First-principles data

crystal	space group	theory	remark	formation enthalpy [eV atom⁻¹]
Zn4S3Te	Cm	r2SCAN	-	-0.83
Ca2SnZn	P4/mmm	HSE06	-	-0.46
Cd2MgSe2Te	P3m1	r2SCAN-L	doubtful: it includes the strain energy of another functional's geometry	-0.82
LaO6TaZr	P-31c	r2SCAN+D3(BJ)-ATM	-	-3.56